Computed values

Calculations on recoil-free γ-ray resonance absorption by gold-197 in tetragonal AuGa2LaPt in #129 with DFT (r2SCAN) yield a quadrupolar splitting for Au of 0.09 mm/s, a Vzz(Au) of 0.85 ×10²¹ V/m² and an EFG asymmetry parameter η at the Au site of 0.00.

With DFT (r2SCAN), we obtain for monoclinic AcBrO4Tc in #12 a convex hull distance ΔE_hull of 22 meV per atom.

Calculations on trigonal C3Ca2MgO9 in #159 (at 300 K) with DFT (r2SCAN) yield an a-axis phonon thermal conductivity κph of 2.8 W/(m K), a phonon thermal conductivity along b of 2.8 W/(m K) and a κL along c of 2.7 W/(m K).

Calculations on rhombohedral FeTi2V3 in #166 with DFT (r2SCAN) yield a universal elastic anisotropy index of 0.29.

With DFT (r2SCAN), we obtain for hexagonal Al2La6Pd in #189 a Vzz(Pd) of 12.3 ×10²¹ V/m², an EFG asymmetry parameter η at the Pd site of 0.02, a magnitude of CQ(Pd) of 197 MHz, a highest pure quadrupole resonance frequency of palladium of 59.0 MHz, a Vzz(Al) of 2.88 ×10²¹ V/m² and an EFG asymmetry parameter η at the Al site of 0.07.

Calculations on monoclinic Cu3GeO10P2 in #11 (at 600 K) with DFT (r2SCAN) yield a phonon frequency below which 50% of the heat is carried for a grain size of 100 nm of 69 1/cm and a phonon frequency below which 90% of the heat is carried for a grain size of 100 nm of 261 1/cm.

With GW (G0W0 from r2SCAN), we obtain for cubic IrMnSiTi in #216 a computed band-gap energy of 0.7 eV.

With r2SCAN with HSE06 band edges, we obtain for Nb_{Pb} in monoclinic ClNbO8Pb2Se2 in #4 (site 2a at 0.31 0.45 0.52) (remark: further charges may be stable) a classical energy barrier for hole capture by multiphonon emission at charge +2 of 0.55 eV.